compound	case	functional	remark	result
amorphous In-Ga-Zn oxide (In:Ga:Zn = 1:1:4)	O vacancy (charge +1; the missing O was bonded to 4 Zn; nearest metals Zn at 1.9 Å, Zn at 1.9 Å, Zn at 2.7 Å, Zn at 2.7 Å and Zn at 3.4 Å)	LAK on r2SCAN geometries	not checked against measurements; a learned potential made the glass; it may ionize in a larger cell; this form is never the stable one in HSE06	RMS field spread σB of the whole In, Ga and H EPR hyperfine pattern about its center of gravity 10.4 mT; root-mean-square width of the entire electron spin resonance spectrum arising from indium, gallium and hydrogen hyperfine interactions (neglecting the nucleus that broadens it most) 7.4 mT; effective fraction of the ~160-atom cell over which the spin is delocalised (participation ratio) 0.056
amorphous In-Ga-Zn oxide (In:Ga:Zn = 3:1:2)	O vacancy (charge +1; the missing O was bonded to 1 In, 1 Ga and 2 Zn; nearest metals Zn at 2.1 Å, Zn at 2.1 Å, In at 2.5 Å, Ga at 2.9 Å and Ga at 3.2 Å)	HSE06 on r2SCAN geometries	not checked against measurements; a learned potential made the glass; it may ionize in a larger cell; this form is never the stable one in HSE06	RMS field spread σB of the whole In, Ga and H EPR hyperfine pattern about its center of gravity 41.2 mT; root-mean-square width of the entire electron spin resonance spectrum arising from indium, gallium and hydrogen hyperfine interactions (neglecting the nucleus that broadens it most) 32.5 mT; effective fraction of the ~170-atom cell over which the spin is delocalised (participation ratio) 0.072
low-density non-crystalline InGaZnO4 (mass density 5.53 g/cm³)	O vacancy holding one H (charge 0; as H on metal; the missing O was bonded to 1 In, 2 Ga and 1 Zn; nearest metals Ga at 1.8 Å, In at 2.5 Å, Ga at 2.6 Å, Zn at 2.6 Å and Zn at 3.3 Å)	DFT (r2SCAN)	not checked against measurements; a learned potential made the glass; it may ionize in a larger cell; this form is never the stable one in HSE06	RMS field spread σB of the whole In, Ga and H EPR hyperfine pattern about its center of gravity 455.7 mT; root-mean-square width of the entire electron spin resonance spectrum arising from indium, gallium and hydrogen hyperfine interactions (neglecting the nucleus that broadens it most) 11.5 mT; effective fraction of the ~170-atom cell over which the spin is delocalised (participation ratio) 0.036
amorphous InGaZnO_x (In/Ga/Zn molar ratio 1/3/2)	O vacancy (charge +1; the missing O was bonded to 2 Ga and 2 Zn; nearest metals Zn at 1.6 Å, Ga at 1.8 Å, Ga at 2.3 Å, Zn at 2.4 Å and Ga at 3.4 Å)	DFT (r2SCAN)	not checked against measurements; a learned potential made the glass; this form is never the stable one in HSE06	RMS field spread σB of the whole In, Ga and H EPR hyperfine pattern about its center of gravity 88.8 mT; root-mean-square width of the entire electron spin resonance spectrum arising from indium, gallium and hydrogen hyperfine interactions (neglecting the nucleus that broadens it most) 8.5 mT; effective fraction of the ~170-atom cell over which the spin is delocalised (participation ratio) 0.042
a-GaZnO (Ga:Zn = 1:1)	O vacancy (charge +1; the missing O was bonded to 1 Ga and 2 Zn; nearest metals Ga at 1.6 Å, Zn at 1.8 Å, Zn at 2.3 Å, Ga at 3.1 Å and Ga at 3.5 Å)	LAK on r2SCAN geometries	not checked against measurements; a learned potential made the glass; this form is never the stable one in HSE06	RMS field spread σB of the whole In, Ga and H EPR hyperfine pattern about its center of gravity 84.9 mT; root-mean-square width of the entire electron spin resonance spectrum arising from indium, gallium and hydrogen hyperfine interactions (neglecting the nucleus that broadens it most) 1.0 mT; effective fraction of the ~160-atom cell over which the spin is delocalised (participation ratio) 0.040
amorphous InGaZnO_x (In/Ga/Zn molar ratio 3/2/1)	O vacancy (charge +1; the missing O was bonded to 3 In; nearest metals In at 2.1 Å, In at 2.4 Å, In at 3.2 Å, In at 3.3 Å and Ga at 3.5 Å)	DFT (r2SCAN)	not checked against measurements; a learned potential made the glass; it may ionize in a larger cell; this form is never the stable one in HSE06	RMS field spread σB of the whole In, Ga and H EPR hyperfine pattern about its center of gravity 239.0 mT; root-mean-square width of the entire electron spin resonance spectrum arising from indium, gallium and hydrogen hyperfine interactions (neglecting the nucleus that broadens it most) 93.3 mT; effective fraction of the ~170-atom cell over which the spin is delocalised (participation ratio) 0.137
amorphous-phase Ga2O3	O vacancy (charge +1; the missing O was bonded to 3 Ga; nearest metals Ga at 1.7 Å, Ga at 1.9 Å, Ga at 2.0 Å, Ga at 3.1 Å and Ga at 3.4 Å)	LAK on r2SCAN geometries	not checked against measurements; a learned potential made the glass; this form is never the stable one in HSE06	RMS field spread σB of the whole In, Ga and H EPR hyperfine pattern about its center of gravity 82.2 mT; root-mean-square width of the entire electron spin resonance spectrum arising from indium, gallium and hydrogen hyperfine interactions (neglecting the nucleus that broadens it most) 12.0 mT; effective fraction of the ~180-atom cell over which the spin is delocalised (participation ratio) 0.039
amorphous InGaZnO_x (In/Ga/Zn molar ratio 1/3/6)	O vacancy (charge +1; the missing O was bonded to 1 Ga and 3 Zn; nearest metals Ga at 1.6 Å, Zn at 2.0 Å, Zn at 2.0 Å, Zn at 2.6 Å and Zn at 3.5 Å)	LAK on r2SCAN geometries	not checked against measurements; a learned potential made the glass; this form is never the stable one in HSE06	RMS field spread σB of the whole In, Ga and H EPR hyperfine pattern about its center of gravity 68.4 mT; root-mean-square width of the entire electron spin resonance spectrum arising from indium, gallium and hydrogen hyperfine interactions (neglecting the nucleus that broadens it most) 3.0 mT; effective fraction of the ~150-atom cell over which the spin is delocalised (participation ratio) 0.046
amorphous Ga-Zn oxide (Ga:Zn = 2:1)	O vacancy holding one H (charge 0; as H on metal; the missing O was bonded to 2 Ga and 1 Zn; nearest metals Ga at 1.6 Å, Ga at 1.8 Å, Zn at 2.1 Å, Ga at 3.2 Å and Ga at 3.3 Å)	HSE06 on r2SCAN geometries	not checked against measurements; a learned potential made the glass; this form is never the stable one in HSE06	RMS field spread σB of the whole In, Ga and H EPR hyperfine pattern about its center of gravity 53.4 mT; root-mean-square width of the entire electron spin resonance spectrum arising from indium, gallium and hydrogen hyperfine interactions (neglecting the nucleus that broadens it most) 32.3 mT; effective fraction of the ~170-atom cell over which the spin is delocalised (participation ratio) 0.043
a-InGaO (In:Ga = 2:1)	O vacancy (charge +1; the missing O was bonded to 4 In; nearest metals In at 1.9 Å, In at 2.1 Å, In at 2.3 Å, In at 2.5 Å and Ga at 3.4 Å)	LAK on r2SCAN geometries	not checked against measurements; a learned potential made the glass; it may ionize in a larger cell; this form is never the stable one in HSE06	RMS field spread σB of the whole In, Ga and H EPR hyperfine pattern about its center of gravity 178.2 mT; root-mean-square width of the entire electron spin resonance spectrum arising from indium, gallium and hydrogen hyperfine interactions (neglecting the nucleus that broadens it most) 101.4 mT; effective fraction of the ~180-atom cell over which the spin is delocalised (participation ratio) 0.088
amorphous InGaZnO_x (In/Ga/Zn molar ratio 4/2/3)	O vacancy (charge +1; the missing O was bonded to 3 In; nearest metals In at 2.1 Å, In at 2.1 Å, In at 2.5 Å, Zn at 2.9 Å and In at 3.3 Å)	DFT (r2SCAN)	not checked against measurements; a learned potential made the glass; it may ionize in a larger cell; this form is never the stable one in HSE06	RMS field spread σB of the whole In, Ga and H EPR hyperfine pattern about its center of gravity 223.7 mT; root-mean-square width of the entire electron spin resonance spectrum arising from indium, gallium and hydrogen hyperfine interactions (neglecting the nucleus that broadens it most) 107.7 mT; effective fraction of the ~170-atom cell over which the spin is delocalised (participation ratio) 0.077
a-InGaO (In:Ga = 1:1)	O vacancy (charge +1; the missing O was bonded to 3 In and 1 Ga; nearest metals Ga at 1.8 Å, In at 2.3 Å, In at 2.6 Å, In at 2.7 Å and Ga at 3.6 Å)	DFT (r2SCAN)	not checked against measurements; a learned potential made the glass; this form is never the stable one in HSE06	RMS field spread σB of the whole In, Ga and H EPR hyperfine pattern about its center of gravity 98.2 mT; root-mean-square width of the entire electron spin resonance spectrum arising from indium, gallium and hydrogen hyperfine interactions (neglecting the nucleus that broadens it most) 24.3 mT; effective fraction of the ~180-atom cell over which the spin is delocalised (participation ratio) 0.034